First-principles data

crystal, symmetry, case, functional, remark, result
Os2W5CrS8, P1, -, PBEsol, -, polycrystalline longitudinal sound velocity 5.230 km/s; transverse wave speed c_T in a polycrystalline solid 2.832 km/s; θ_D^el 379.2 K
Ge3Si, P21/m, "neutral Si-on-Ge antisite (site 1 of 3), under +2% of biaxial strain in the (001) plane ({10-10} on the underlying hexagonal axes), 32-atom cell", HSE06, -, theoretical largest gap near E_F 0.503 eV; theoretical HOMO-LUMO gap 0.503 eV
Al2HgCd3Ag2S8, Pm, -, LDA, doubtful: it includes the strain energy of another functional's geometry, ΔE_mix vs. Ama2 AgCd2AlS4 and Ama2 AgHg2AlS4 1.369 meV/atom
CaPt2Ga2, P4/nmm, "(100) surface, 6.1 Å film", vdW-DF3-opt2, -, electron work function 4.10 eV
AcFBrI, R3m, "atomically thin sheet, 1 layer thick", rVV10, doubtful, ionisation energy 6.73 eV
Mo3NbTi2, Amm2, "(010) face, 6.5 Å thick film", HSE06, -, theoretical bandgap energy 0.00 eV
SnFe3Ge, R-3m, "(10-11) face, 17.0 Å thick film", r2SCAN, -, theoretical bandgap energy 0.00 eV
InTlNa2S4, P2/m, "mercury at the thallium position, on 1 of 4 sublattice sites", PBEsol, -, net spin magnetisation per cell 0.998 μB; highest spin moment of any atom 0.143 μB
Pd3IrNb4Si4, Pm, "neutral palladium antisite on the niobium site (site 2 of 4), vs. pure elements, 24 atoms/cell", PBEsol, -, formation energy 0.87 eV
BaCaZnBi2, Cmc21, "(100) surface, 4.8 Å film", r2SCAN, -, specific surface energy 0.61 J/m²
calcite (CaCO3), -, "boron at the carbon position, on 1 of 8 sublattice sites", LDA, -, net spin magnetisation per cell 0.981 μB; highest spin moment of any atom 0.282 μB
bcc Fe, Im-3m, "substitutional palladium, 6.25% Pd doping", PBEsol+DMFT, -, largest screened d-shell local moment in the paramagnetic phase 2.118 μB; maximum instantaneous local moment of a d shell 2.525 μB